Simulation summary

Crystal, Space group, Case, Theory, Remark, Result
Na/In co-substituted wurtzite ZnO with cation-site fractions of 4.17% Na and 4.17% In, -, "stress-free, one quasi-random Zn44Na2In2O48 cell", r2SCAN+rVV10, -, effective coordination of Zn atoms 4.0; average length of bonds to Zn 1.968 Å; effective coordination of Na atoms 4.0; average length of bonds to Na 2.196 Å; effective coordination of In atoms 4.0; average length of bonds to In 2.060 Å
gaseous Co(MeCp)(C2H4)2, -, -, ωB97M-V//PBE0-D3(BJ), -, spin multiplicity 2S+1 of the electronic ground state 1
single Mo adatom on 1 ML pseudomorphic Ir/Ru(0001), -, -, r2SCAN+rVV10, the added element's arrangement is assumed, "closest Ir separation at the energetically most favourable adsorption site 2.35 Å; adsorption height at the most stable site, measured from the clean surface's topmost atom 1.77 Å; Bader charge at the preferred adsorption site 0.81 e; absolute value of the Hirshfeld-projected spin moment on the adatom, most stable site 0.00 μB; E(hcp) − E(fcc) -0.277 eV"
clean Mo(110), -, "ordered monolayer of the carboxylic acid C5H10O2 (R-COOH → RCOO* + ½ H2, R = butyl), 4.77 molecules per nm², 1 per cell", r2SCAN+rVV10 on rev-vdW-DF2 geometries, "not checked against measurements; a carboxylate has bent over, and binds through its carbon too", grafting energy per molecule from the vapour onto the ungrafted surface (favourable when negative) -2.70 eV
gas-phase dissociative ionization e⁻ + ZnEt(iPr) → Zn(iPr) + C2H5⁺ + 2 e⁻, -, -, r2SCAN-D4//ωB97X-D3(BJ), not checked against measurements, thermodynamic threshold (T = 0 K) 10.76 eV
clean Pt(111), -, "reaction [C5H7O2]* + Ru(tmm)(CO)3 → [C5H7O2]Ru(tmm)(CO)2* + CO (Ru(tmm)(CO)3 = tricarbonyl(trimethylenemethane)ruthenium) at a full inhibitor layer of acetylacetone (enol) (bound by Hacac → C5H7O2* + ½ H2; 2.4 per nm²), 1.67 nm² cell, gas at 10 Pa", transition-state theory on rev-vdW-DF2//r2SCAN+rVV10, not checked against measurements; an unconfirmed saddle; with estimated vibrations, "common logarithm of the net per-site reaction rate in s⁻¹ at 150 °C, competition from other reactions ignored -17.3; common logarithm of the net per-site reaction rate in s⁻¹ at 250 °C, competition from other reactions ignored -14.3; common logarithm of the net per-site reaction rate in s⁻¹ at 350 °C, competition from other reactions ignored -12.3"
bare Cu(111), -, "full inhibitor layer of 1,3-dimethylimidazol-2-ylidene (bound by IMe → C5H7N2* + ½ H2), 1.48 nm² cell, 3.4 molecules per nm²", r2SCAN+rVV10, -, "average C-Cu distance in the surface bonds 1.99 Å; average total Bader charge of the largest chemisorbed fragment of a molecule -0.36 e; change in cell dipole moment relative to the uninhibited surface, positive with the positive end outward 2.59 e Å"
IGZO, #160, "Hf-for-Zn substitution (Hf_Zn), ordered model, charge +2", HSE, its small supercell probably lowers the symmetry, Hf–O distance to the 3 nearest O neighbors 1.97 Å; k_stretch(Hf–O) for the 3 nearest O atoms 16.4 eV/Å²; d(Hf–O) for the 4th nearest O atom 1.98 Å; Hf–O stretching force constant for the 4th nearest O atom 13.6 eV/Å²; d(Hf–O) for the 5th nearest O atom 2.30 Å; Hf–O stretching force constant for the 5th nearest O atom 0.7 eV/Å²
copper dialuminide, #140, Cr-for-Al substitution (Cr_Al), RPBE, -, "μ_Cr of the defect atom (local, > 0 if aligned with the cell moment) 3.29 μB"
formation of PtH(CH3)3 from Pt(CH3)2 and CH4 by gas-phase oxidative addition, -, -, ωB97M-V on a saddle from the learned potential OrbMol-v2, not checked against measurements; DFT didn't confirm this saddle, saddle-point electronic energy on the singlet PES relative to the reactant asymptote 64.2 kJ mol⁻¹
the aqueous cleavage of the Si-H bond of Si(GeH3)F2-H (a cluster model of SiGe) by OH⁻, -, "3 further explicit waters, etchant at 1 mol/L, associative path", ωB97M-V/SMD//B3LYP-D4, this method missed its lab check, "electronic energy of the entrance-channel complex relative to the separated-reactant asymptote -21.0 kJ mol⁻¹; electronic energy of adduct IM1 with respect to the separated reactants -133.3 kJ mol⁻¹; Eel(TS2, Si–H cleavage) − Eel(separated reactants) -45.0 kJ mol⁻¹; INT2 electronic energy relative to infinitely separated reactants (bond broken, new substituent on the central atom) -41.1 kJ mol⁻¹; E(TS3) − E(separated reactants) for the step with 2 H transfers -35.3 kJ mol⁻¹; electronic energy ΔE of the product complex referenced to the free reactants -196.8 kJ mol⁻¹"
amorphous oxide with a metal composition of In:Ga:Zn = 1:3:2, -, "O atom (bonded to 3 In and 1 Ga; 3.89 Å from the defect) at an O vacancy holding one H (charge +1; as H on metal; the missing O was bonded to 1 In and 3 Ga; nearest metals Ga at 1.6 Å, Ga at 2.3 Å, In at 2.4 Å, Ga at 2.5 Å and Ga at 3.1 Å)", HSE06 on r2SCAN geometries, such values missed their lab check; a learned potential made the glass, NQCC C_Q for ¹⁷O -2.65 MHz
"slab model of the tetragonal ZrO2 (101) surface (P42/nmc, free-standing, 5 cation layers)", -, "indexed on a 3.6 × 3.6 × 5.2 Å cell, with 2 × (O replaced by 2 F) on each face per 45 Å² cell", r2SCAN+rVV10, not checked against measurements, tensile (+) or compressive (−) surface stress along the cell's 7.19 Å axis 1.41 N/m; surface stress τ transverse to the 7.19 Å unit-cell edge (τ > 0 tensile) 2.92 N/m; surface shear stress magnitude along the 7.19 Å cell vector 0.02 N/m
"antipolar Pbca phase of Hf0.5Zr0.5O2 with 6.25% of the cations replaced by Gd, another 6.25% by Sc and 3.12% of the O atoms removed for charge compensation", -, "stress-free, one quasi-random Hf14Zr14Gd2Sc2O62 cell", r²SCAN, not checked against measurements; 4f levels left out, calculated band-gap energy (counting any defect levels) 4.2 eV
GaP, F-43m, "in tension along [110], other stresses relaxed", r²SCAN, this method missed its lab check, ideal tensile strength (first maximum of the true stress) 17.5 GPa; ideal strength to Young's modulus ratio 0.117
cyclo[CH(SiCl3)CHCHCHCH] adsorbed on Sc/Si-terminated ScSi(010) (axes c < a < b), -, -, optB88-vdW//rev-vdW-DF2, "the same calculation in rev-vdW-DF2 missed its lab check; some starts fell apart, so it may be short-lived", "surface binding energy of the adsorbate, Eb (negative if bound) -1.99 eV; formation energy with HCl(g), SiH4(g), CH4(g) and H2(g) as reference species 1.32 eV"
gaseous MoCl3(NEtMe)⁺, -, "doublet, cation of: trichloro(ethylmethylamido)molybdenum", ωB97X-D3(BJ), -, ZPE 3.159 eV
amorphous In-Ga-Zn oxide (In:Ga:Zn = 1:2:1), -, "Ga atom (bonded to 4 O at 1.83 to 1.89 Å), defect-free, quenched sample 3", LAK on r2SCAN geometries, such values missed their lab check; a learned potential made the glass, ⁷¹Ga quadrupole coupling C_Q (eQV_zz/h) 18.8 MHz
missing O atom near the interface of amorphous Al2O3 with amorphous SiO2, -, "1.4 Å into the amorphous SiO2 from interface 2, at a site bonded to 1 Al + 1 Si", TASK, one site in one model; a metastable level in HSE06; not converged with the cell's size; the same calculation in HSE06 missed its lab check, "ε(+2/+1) − E_VBM, a-Al2O3 3.20 eV; ε(+1/0) − E_VBM, a-Al2O3 2.69 eV"
aqueous oxidation of the Si-H bond of Si(SiH3)(PH2)(OH)-H (a cluster model of silicon with phosphorus) by peracetic acid, -, "3 further explicit waters, etchant at 1 mol/L, multistep oxidation", PBE0-D3(BJ)/SMD//B3LYP-D4, this method missed its lab check, Gibbs energy of activation at 25 °C taken as the largest increase from the reactants or any preceding minimum 94.6 kJ mol⁻¹; log10 of the per-bond transition state theory rate in s⁻¹ at 25 °C in 1 M etchant -3.8
gaseous InMeBr2, -, name: dibromo(methyl)indium, r2SCAN-D4//ωB97X-D3(BJ), not checked against measurements, vertical IE 9.62 eV; adiabatic ionisation energy 9.36 eV; vertical electron affinity 0.40 eV; AEA 1.76 eV; vertical detachment energy (VDE) of the anion 2.62 eV
isolated neutral Al–Kr atom pair, -, "lowest electronic state found, the interaction energy over the bare nuclei's repulsion", scalar-relativistic r2SCAN, not checked against measurements, Coulomb screening factor for atoms 1.8 Å apart 0.00149; Coulomb screening factor for atoms 2 Å apart 0.000845; Coulomb screening factor for atoms 2.2 Å apart 0.000484; Coulomb screening factor for atoms 2.4 Å apart 0.000278; Coulomb screening factor for atoms 2.6 Å apart 0.000156; Coulomb screening factor for atoms 2.8 Å apart 8.35e-05
zinc telluride, #216, "glide on (111) with slip vector 1/6[11-2], in the glide set, under 3% tensile strain along the plane's normal, counting the work against that constant stress", PBEsol on r2SCAN geometries, not checked against measurements, "γ_usf with in-plane atomic positions held fixed and relaxation along the plane normal 579 mJ/m²; generalized stacking fault energy (GSFE) at the end of the slip path, relaxed only normal to the fault plane 19.2 mJ/m²"
"clean strained Si(001)-(2×1), ε∥ = −3.0%", -, "reaction PH3(g) → PH2* + H* (dissociative adsorption) at the two atoms of one dimer (bare Si and bare Si), 2.22 nm² cell", RPBE//r2SCAN+rVV10, r2SCAN+rVV10 missed its lab check on barriers, Ea from the adsorbed state 0.72 eV; ETS − E(separated reactants) 0.04 eV; backward reaction barrier 1.69 eV
Σ9 (114)[1-10] symmetric tilt boundary in fcc Al, -, -, GGA-PBEsol, the same calculation in r2SCAN missed its lab check, interfacial energy of the grain boundary 0.437 J m-2
gas-phase reaction WF6 + Si(OSiH3)3 → WF5 + SiF(OSiH3)3, -, "second reactant: a molecular model of an E′ centre, which is a threefold Si with an unpaired electron; surface modeled: silica", r2SCAN-D4//ωB97X-D3(BJ), not checked against measurements; strong spin-orbit coupling is left out, heat of reaction ΔH at 298 K -134.4 kJ mol⁻¹
TiF adsorbed on Si-terminated C54-TiSi2(111) precovered with 8.8 Si per nm², -, 1.36 nm² cell, rev-vdW-DF2, -, net Bader charge of the adsorbate 0.80 e; Δφ on adsorption 0.25 eV; highest harmonic wavenumber of the adsorbate 681 cm⁻¹
beta-trisilicon tetranitride, -, "As-for-N substitution (As_N), charge +1, spin 1/2, on the N site with 3 Si at a mean 1.73 Å, about C3h symmetry, nucleus: Si with 3 N at 1.70 to 1.71 Å and 1 As at 2.18 Å, 2.18 Å from the atom with the most spin, mean of 3 alike", PBEsol on HSE06 geometries, this charge is never the stable one; the isotropic part lacks core polarization, ²⁹Si isotropic hf coupling (Axx + Ayy + Azz)/3 14.2 MHz; anisotropic ²⁹Si hyperfine constant b (A∥ = a + 2b) 0.71 MHz
splitting of chemisorbed SiBr3I into adsorbed SiBr2I and a bromine adatom on Si-terminated NbSi2(10-12), -, -, RPBE//rev-vdW-DF2, "only an estimate, as no saddle converged; the reactant is unbound in this method, so this means little", "ETS − EIS, with the adsorbed reactant as initial state 0.50 eV"
AlF3 (amorphous), -, "ligand transfer F* + AlCl(CH3)2 → CH3* + AlFCl(CH3), which hands CH3 to a top Al atom (originally bonded to 5 F), 1.39 nm² cell", r2SCAN+rVV10, one site of one small amorphous model, ZPE correction to the activation energy from the adsorbed state -0.03 eV; difference in zero-point vibrational energy between the transition state and the separated reactants 0.04 eV; zero-point correction to the adsorption energy before reaction 0.06 eV; ΔZPE of reaction (separated reactants → separated products) 0.01 eV
H-atom loss on electron ionization of gaseous GeH2I (products: GeHI⁺ + H + 2 e⁻), -, -, r2SCAN-D4//ωB97X-D3(BJ), not checked against measurements, thermodynamic threshold (T = 0 K) 10.85 eV
"hydroxylated anatase TiO2(001), with 4.7 terminal OH per nm², after replacing 4.7 OH per nm² by Cl", -, "reaction OH(surface) + 1/2 Cl2(g) → Cl(surface) + 1/2 O2(g) + 1/2 H2(g), 1.28 nm² cell", HSE06//r2SCAN+rVV10, not checked against measurements, average reaction energy from zero to this coverage 1.71 eV